DFT results

## CoBa2SbO6 (space group Fm-3m, no. 225)
SCAN results
remark: not the ground state
spin polarisation in the vicinity of the Fermi level: -99.95 %
largest single-site spin moment (m_max): 2.994 Bohr magnetons

## Rh4Eu2AsP3 (space group Amm2, no. 38)
GGA-PBEsol results
spin polarisation in the vicinity of the Fermi level: 40.46 %
Hill-averaged shear modulus G_H: 73.75 GPa
E_Hill: 189.0 GPa
largest single-site spin moment (m_max): 6.621 Bohr magnetons
isotropic Poisson ratio (VRH): 0.281
v_L (polycrystal): 5.146 km s⁻¹

## EuMn2Sb2 (space group P3m1)
GGA-PBEsol results
spin polarisation in the vicinity of the Fermi level: 62.92 %
largest single-site spin moment (m_max): 6.733 Bohr magnetons

## Ir7Fe (space group Fm-3m, no. 225)
HSE results
remark: not the ground state
spin polarisation in the vicinity of the Fermi level: -1.94 %
largest single-site spin moment (m_max): 3.740 Bohr magnetons